We ran r2SCAN meta-GGA on a Zn atom (bonded to 4 O; 2.34 Å from the defect) at interstitial H (charge -1; as a hydroxyl; nearest metals Zn at 2.3 Å, In at 2.6 Å, In at 2.7 Å, In at 2.8 Å and Ga at 2.9 Å) in a-InGaZnO4 at a low density of 4.75 g/cm³ (remark: not checked against measurements; a learned potential made the glass; metals trap two of the electrons, and in HSE06 such forms are almost never as stable as charge +1; includes a lasting rearrangement of the glass; without the cell's charged background, about 0.2 eV higher per unit of positive charge; with the core hole its sign may differ) and found that its initial-state Zn 1s binding-energy shift (relative to its element's mean in the defect-free film) is -0.05 eV and its initial-state Zn 1s binding-energy shift (relative to the same atom without the defect) is -0.24 eV.